Simulation summary

Formula	Symmetry	Case	Method	Remark	Result
hydroxylated α-cristobalite SiO₂(101) (single silanols, 4.9 OH/nm²)	-	band of the O-H stretch of weakly hydrogen-bonded OH bonded to Si (the lower in wavenumber of 2 such; one mode per cell) at the reacting site before the step Mg-O-H* + Hf(NMe2)4 → Mg-O-Hf(NMe2)3* + HNMe2 (earlier: MgCp2 binds at O-H and loses Cp as CpH, then H2O replaces the grafted group's Cp with OH, releasing CpH), 1.6 nm² cell	r2SCAN+rVV10	such values missed their lab check in r2SCAN+rVV10; other bonds also changed, which the equation doesn't show	harmonic vibrational wavenumber ν̃ 3638 cm-1; harmonic band position after H → D exchange 2651 cm-1
monoclinic ZrO2	P21/c	C on O's site next to La on Zr's site, charge 0, at a 4-fold site of O, C1 symmetry, local vibrational mode: the highest of 2, mainly a stretch of O-C	PBEsol at r2SCAN's lattice	its lab check passed, but had no case like this	ω_harm 1063 cm-1
β-Si₃N₄(0001) with NH₂ and NH coverages of 6.0 and 6.0 nm⁻²	-	gain peak (mostly the antisymmetric N-H stretch of hydrogen-bonded NH2 bonded to Si) in the infrared difference spectrum (after less before, reacting groups only, field normal to the surface, 20 cm-1 line width) of the step N-H* + RuCp2 → N-Ru(C5H5)* + CpH, 1.5 nm² cell	r2SCAN+rVV10	such values missed their lab check in r2SCAN+rVV10; the product may have lower forms	harmonic vibrational wavenumber ν̃ 3570 cm-1
aminated monoclinic HfO2(001), with 3.8 bridging NH2 and 3.8 bridging OH per nm²	-	band of the O-H stretch of hydrogen-bonded OH bonded to two Hf (one mode per cell) at the reacting site before the step N-H* + SiMe3(NMe2) → N-SiMe3* + HNMe2, 1.1 nm² cell	rev-vdW-DF2	such values missed their lab check in r2SCAN+rVV10	harmonic vibrational wavenumber ν̃ 2908 cm-1
O/Ir(111) at θ = 1/4 ML, fcc hollow sites, (2×2)	-	band of the skeletal bend at CH bonded to two C and Ru (mixed with the C-C stretch of CH bonded to two C and Ru; the highest in wavenumber of 3 such; one mode per cell) at the reacting site after the step Ru(EtCp)2 → C14H17Ru* + H* (Ru(EtCp)2 dissociates at a C-H bond of an ethyl's CH3), 1.0 nm² cell	r2SCAN+rVV10	such values missed their lab check in r2SCAN+rVV10; the product may have lower forms	harmonic vibrational wavenumber ν̃ 908 cm-1
wurtzite gallium nitride	-	nearest-neighbor Be_Ga–Be_Ga pair, charge -1, Cs symmetry, local vibrational mode: the 2nd highest of 9	HSE06 at r2SCAN's lattice	may lie within the host's longitudinal optical band	ω_harm 776 cm-1
otherwise H-passivated Si(001)-(2×1) surface	-	band of the symmetric Si-B stretch of BH2 bonded to two Si (one mode per cell) at the reacting site after the step B2H6(g) → BH3* + BH3(g) (at the two atoms of one dimer (bare Si and bare Si)), 2.4 nm² cell	DFT-PBEsol	the product may have lower forms	harmonic vibrational wavenumber ν̃ 586 cm-1
bare Mo(110)	-	band of the C-O stretch of O bonded to C and two Mo (the 3rd highest in wavenumber of 3 such; one mode per cell) at the reacting site after the step Ru(dmbd)(CO)3 → Ru(dmbd)(CO)2* + CO* (dmbd = 2,3-dimethylbutadiene), 1.1 nm² cell	rev-vdW-DF2	such values missed their lab check in r2SCAN+rVV10; the product may have lower forms	harmonic vibrational wavenumber ν̃ 1077 cm-1